Compound & Space group & Method & Remark & Largest site-resolved magnetic moment [μ_B] & net magnetization [T] & abs((N_↑ − N_↓)/(N_↑ + N_↓)) at E$_F$ [%] & Ferromagnetic stabilization energy relative to the lowest competing magnetic order [meV per magnetic atom] \\
\hline
Pb1 V1 W12 & I4/mmm, tetragonal & DFT (r2SCAN) & the magnetic order is undecided & 1.45 & 0.07 & 1 & 1 \\